OH-terminated α-cristobalite SiO2(101) bearing 4.9 single Si–OH groups per square nanometer, Fe atom (in CHFeO2; bonded to 2 O, and to 2 O of the surface) of the adsorbed product of the step O-Fe(C5H5)* + HCOOH → O-Fe(O2CH)* + CpH (earlier: FeCp2 binds at O-H and loses Cp as CpH), coverage 0.61 per nm² | r²SCAN ΔSCF on r²SCAN+rVV10 geometries (remark: its lab check passed, but had no case like this; its calibration, in a metal, may not carry over; the product may have lower forms; less sure, as electrons probably drifted into a level that the hole pulls down; about the mean of a spin-split line; functionals disagree widely; less sure for a transition metal in a compound) | core-level Fe 2p3/2 binding energy (from the vacuum level of the adsorbate-free surface, calibrated to one measured line): 715.91 eV